Calculated properties

BN (F-43m), Cu on B's site, charge +1, spin 3/2, about Td symmetry, nucleus: B with 4 N at 1.54 to 1.57 Å, 2.61 Å from the atom with the most spin, mean of 12 alike by DD-PBE0 on HSE06 geometries => isotropic ¹¹B hyperfine coupling constant -3.87 MHz, dipolar hyperfine coupling T of ¹¹B (A∥ = a_iso + 2T) 0.93 MHz, net spin within the atom's Voronoi cell 0.000 electrons